Calculated properties

Within spin-polarized r2SCAN+rVV10 on geometries relaxed without spin, a shorted metal-ferroelectric-metal structure of Pca2_1 Hf₀.₅Zr₀.₅O₂(001) with Pd(110) as top and bottom electrodes (8-cation-plane slab with ordered cations, fcc Pd epitaxially strained to the slab, atomically abrupt contacts, no domain walls, zero of polarization at cubic fluorite) (remark: the same calculation in r2SCAN+rVV10 missed its lab check; an electrode reconstructed; includes any change in the interface's bonding) is found to have a change in electron Schottky barrier height on polarization reversal (P away from minus toward the electrode) of -0.48 eV.
An O atom (bonded to 2 Ga and 2 Zn; 3.17 Å from the defect) at an O vacancy holding one H (charge +1; as H on metal; the missing O was bonded to 2 Ga and 1 Zn; nearest metals Ga at 1.8 Å, Ga at 1.8 Å, Zn at 2.6 Å, Zn at 3.2 Å and Ga at 3.4 Å) in amorphous mixed oxide of indium, gallium and zinc in the atomic proportions 1:3:6 was studied in HSE06 on r2SCAN geometries (remark: such values missed their lab check; a learned potential made the glass), where its ¹⁷O QCC (C_Q) equals 2.42 MHz.
A C atom (in C4H9S; bonded to 3 H and C) of reacted BuSH (split into C4H9S (on Zr) and H (on O)) on clean (-111)-oriented monoclinic ZrO₂ surface (surface coverage 0.75 nm⁻²) was studied in r2SCAN+rVV10 (remark: other products may be lower), where its shortest C-H bond distance equals 1.09 Å, its largest bond length d(C–H) equals 1.10 Å, its interatomic distance between bonded C atoms equals 1.52 Å and its height relative to the topmost heavy atom of the surface before adsorption equals 2.7 Å.
Within DFT (r2SCAN), a vanadium substitutional on Si in 4H-silicon carbide (lowest formation energy configuration for each q) (remark: not checked against measurements) is found to have a V_rel (q = 0) of 3.8 Å³, a slope of the defect formation energy versus biaxial strain in the (001) plane (tensile positive) for charge state 0 of -122 meV/%, a strain sensitivity of the defect formation energy under [100] uniaxial tensile stress, signed minimum over orientations (q = 0) of -55 meV/% and a highest slope of formation energy vs. tensile strain among defect orientations, uniaxial stress along [100], charge 0 of -36 meV/%.
A surface Ti atom (bonded to 3 N, and to O of the adsorbate; 0.7 Å above the adsorbate-free surface's top heavy atom) beside adsorbed atomic O on TiN(111), with a full layer of NH in the places of the next N (coverage 1.08 per nm²) was studied in PBEsol ΔSCF on r2SCAN+rVV10 geometries (remark: its lab check passed, but had no case like this; an idealized termination; its calibration, in a metal, may not carry over; a bond of the surface opens), where its BE(Ti 2p3/2) relative to the Fermi edge with single-line experimental calibration equals 454.97 eV.
Within DFT-PBEsol, the band of the Si-O stretch of OH bonded to Hf and Si (mixed with the torsion of OH bonded to Si; 2 modes per cell) at the reacting site before the step O-H* + O-Hf(OH)3* → (O)2Hf(OH)2* + H2O (earlier: HfCl4 binds at O-H and loses Cl as HCl, then H2O replaces the grafted group's Cl with OH, releasing HCl (three times)) on amorphous SiO2 with 4.1 OH per nm² (1.5 nm² cell) (remark: one small patch, and a learned potential made the glass) is found to have a mean length of the bonds involved in the stretch of 1.653 Å.
Within rev-vdW-DF2, the band of the antisymmetric deformation of CH3 bonded to Al and Hf (the higher in wavenumber of 2 such; one mode per cell) at the reacting site after the step O-H* + AlMe3 → O-AlMe2* + CH4 on hydroxylated m-HfO₂(-111) (2.3 terminal OH and 2.3 μ-OH per nm²) (cell area 1.3 nm²) (remark: not checked against measurements; the product may have lower forms) is found to have an infrared band strength per cell for out-of-plane polarisation of 0.0 km/mol.
A Ga atom (bonded to 4 O; 3.14 Å from the defect) at an O vacancy with one H 2.0 Å away (charge -1; as H on metal; the missing O was bonded to 3 Ga; the metals nearest to the vacant site are Ga at 1.2 Å, Ga at 1.5 Å, Ga at 2.9 Å, Ga at 3.3 Å and Ga at 3.5 Å) in a-GaZnO (Ga:Zn = 5:1) was studied in DFT (r2SCAN) (remark: such values missed their lab check; a learned potential made the glass; metals trap two of the electrons; includes a lasting rearrangement of the glass; the sign means little, as η is near 1), where its ⁷¹Ga quadrupole coupling C_Q (eQV_zz/h) equals 15.8 MHz and its asymmetry parameter η of the electric field gradient tensor equals 0.92.
An In atom (bonded to 6 O; 3.88 Å from the defect) at an O vacancy (charge +2; the missing O was bonded to 1 In and 2 Ga; nearest metals Ga at 2.2 Å, Ga at 2.3 Å, In at 2.5 Å, Ga at 2.8 Å and Ga at 3.6 Å) in a-InGaO (In:Ga = 1:1) was studied in DFT (r2SCAN) (remark: such values missed their lab check, which had only other elements; a learned potential made the glass), where its ¹¹⁵In C_Q equals 183 MHz and its asymmetry parameter η of the electric field gradient tensor equals 0.70.
Within hybrid DFT (HSE06), a Sb substitutional on N in AlN (aluminum nitride) (charge +1, spin 1/2, about C3v symmetry, nucleus: Al with 4 N at 1.85 to 1.95 Å and 1 Al at 2.61 Å, 4.73 Å from the atom with the most spin, mean of 3 alike) (remark: the isotropic part lacks core polarization) is found to have an a_iso(²⁷Al) of 7.95 MHz and a ²⁷Al anisotropic hyperfine constant b (A∥ = a + 2b) of 1.57 MHz.
Within ωB97M-V/SMD//B3LYP-D4, the intermediate in the aqueous oxidation of the Si-Si bond of Si(OH)2-Si on an edge of a ten-atom cage cut from silicon and capped with H, as on a (100) face (a cluster model of silicon) by H2O2 with HF (3 further explicit waters, etchant at 1 mol/L, its parts already together, multistep oxidation; at this point: adduct) is found to have a Si(central)–Si(leaving) Wiberg index of 0.85, an intrinsic atomic orbital partial charge on the central silicon atom of 1.13 e and a leaving Si atom charge (IAO) of -0.04 e.
Within DFT-PBEsol, Sr-site-substituted SrTiO₃ in the perovskite structure (1 Pb per 8 f.u.) (stress-free, space group R3, pseudocubic axes a ≤ b ≤ c) (remark: the same calculation in r2SCAN+rVV10 missed its lab check; the cell is polar, so this may be a frozen ferroelectric's response; omits the quantum motion that keeps real SrTiO3 non-polar) is found to have a soft-mode frequency along the a axis of 54 cm⁻¹, a b-axis soft-mode frequency of 54 cm⁻¹, a soft-mode wavenumber along c of 54 cm⁻¹, a fractional soft-mode contribution to ε_ion along a of 0.22, a b-axis soft-mode contribution normalized to the b-axis ionic dielectric constant of 0.22 and a c-axis soft-mode contribution normalized to the c-axis ionic dielectric constant of 0.22.
Within r2SCAN molecular dynamics, one impact of a neutral 50 eV Ar atom on reorganized amorphous Si₃N₄ network with fluorine and NH present (normal incidence, impact line 0.33 Å from a H atom 1.0 Å below the top and 0.78 Å from a N atom 1.8 Å below the top, slab at 0 K) (remark: one trajectory, not a mean; a learned potential made the glass) is found to have a largest kinetic energy acquired by a recoiling F atom of the target of 1.99 eV and a largest kinetic energy acquired by a recoiling H atom of the target of 4.59 eV.
Ni on Ga's site in zinc-blende GaAs (F-43m) (neutral, 3 unpaired electrons) was studied in DFT-PBEsol (remark: from a small supercell, whose images affect the defect strongly; sensitive to a small gap between the defect's levels), where its longitudinal force constant ΦL(Ni–As) for the 4 As atoms nearest to Ni equals 5.6 eV/Å².
Within r2SCAN on r2SCAN+rVV10 geometries, a C atom (in C2H6Al; bonded to 3 H and Al; C-Al 1.95 Å) of the adsorbed product of the step AlMe3 → AlMe2* + Me* on InAs(110) (clean surface) (surface coverage 0.64 nm⁻²) (remark: the product may have lower forms) is found to have a ground-state q_Bader(C) of -0.69 e, a Bader charge on C in the core-hole state, including the charge of the hole of -1.36 e and an increase in the adsorbate's Bader electron population with the core hole (an overestimate of the charge transfer) of 0.22.
An O atom (bonded to 3 In and 1 Zn; 2.69 Å from the defect) at an O vacancy holding one H (charge +1; as H on metal; the missing O was bonded to 2 In and 2 Zn; nearest metals Zn at 1.8 Å, Zn at 2.0 Å, In at 2.1 Å, In at 3.0 Å and In at 3.7 Å) in amorphous In-Zn oxide (In:Zn = 2:1) was studied in HSE06 on r2SCAN geometries (remark: such values missed their lab check; a learned potential made the glass; includes a lasting rearrangement of the glass), where its ¹⁷O QCC (C_Q) equals -1.82 MHz.
the CH₂CHCH₂ + O → CH₂CCH₂ + OH reaction with all species adsorbed on Pt(111) was studied in RPBE//rev-vdW-DF2 (remark: not checked against measurements), where its energy of reaction with all species adsorbed separately equals 0.21 eV.
An ordered monolayer of the thiol C7H8S (R-SH → RS* + ½ H2, R = benzyl) on bare (110)-oriented NiAl surface was studied in BEEF-vdW on rev-vdW-DF2 geometries (remark: not checked against measurements; a small difference, which magnifies errors), where its grafting energy per additional molecule between grafting densities of 3.46 and 4.33 nm⁻² (negative = favourable) equals -1.0 eV.
Within DFT (r2SCAN), a vacancy of Ga next to a vacancy of Sb in zinc-blende GaSb (F-43m) (in its lowest form at each charge) (remark: not checked against measurements) is found to have a P_min (q = -2, EF at VBM), lowest principal value of the elastic dipole tensor Pij (P > 0 for expansion) of -19.2 eV, an elastic dipole P_mid (intermediate eigenvalue, positive for outward expansion of the crystal), charge -2, EF = VBM of -9.6 eV and a highest elastic dipole principal value for the defect with charge -2, Fermi level at the top of the valence band (expansion positive) of -7.8 eV.
The reaction Si-O + H2S → Si-SH + H-O of one molecule with one Si-O bond in HfSiO₄ with an amorphous structure (single typical site, bond length 1.66 Å, target Si coordination: 4 O, leaving O coordination: 1 Si and 2 Hf, angles to the bond at O: 100°, 101°) was studied in PBE0-D3(BJ) on r2SCAN+rVV10 geometries (remark: the same calculation in r2SCAN+rVV10 missed its lab check on reaction energies; a learned potential made the glass; other bonds change too; the search is unsure in glasses with a metal), where its overall reaction energy from the free gas molecule and guest-free glass to the product (negative if downhill) equals 1.28 eV.
a nitrogen dangling bond with three Ga neighbours plus an added F atom, near the interface of Si₃N₄ grown on the polar faces of GaN (N-face GaN(000-1)/Si₃N₄, interface no. 2, 1.1 Å on the GaN side) was studied in hybrid DFT (HSE06) (remark: one site in one model; the passivant doesn't stay bonded at the defect; the defect moves or rebonds away from this site; its depth differs with its charge), where its net spin magnetic moment in charge state -2 equals 0.00 Bohr magnetons, its d_min of the F atom (bond to Si, q = -2) equals 1.653 Å and its IAO partial charge on F (charge state -2) equals -0.56 e.
Within transition-state theory on r2SCAN+rVV10, Rh/Zn(0001) (single adatom, B step, triangular microfacet) (remark: this method missed its lab check on barriers; probably depends on the cell's size; the prefactor is assumed, and may be tenfold off) is found to have an intralayer hop rate per path on the terrace, 25 °C of 2.6e-06 s⁻¹, an intralayer hop rate per path on the terrace, 100 °C of 0.016 s⁻¹, an intralayer hop rate per path on the terrace, 250 °C of 370 s⁻¹ and an intralayer hop rate per path on the terrace, 400 °C of 100000 s⁻¹.
Within RPBE//rev-vdW-DF2, CF2CCHC(CF2)O adsorbed on Al/Cu-terminated θ-CuAl2(101) (remark: the same calculation in rev-vdW-DF2 missed its lab check) is found to have an E_f (vs. H₂O(g), CH₄(g), HF(g), H₂(g)) of 10.80 eV.
As on Ga's site in β-Ga2O3 (C2/m) (charge +1, spin 1/2, on the Ga site with 4 O at a mean 1.84 Å, about Cs symmetry, nucleus: Ga with 6 O at 1.93 to 2.07 Å, 3.35 Å from the atom with the most spin, mean of 2 alike) was studied in r2SCAN on HSE06 geometries (remark: this charge is never the stable one), where its CQ(⁶⁹Ga) equals 10.7 MHz and its atomic spin population (Voronoi partitioning) equals 0.004 electrons.